DFT results

grain-boundary Cl in fcc Ag, S11 (113)[1-10] symmetric tilt boundary, lowest-energy site, one solute atom per 0.70 nm²
functional: r²SCAN
shortest Cl-Ag distance from the solute: 2.67 Å
Bader charge of the Cl solute: -0.59 e
Voronoi volume of the Cl solute: 19.2 Å³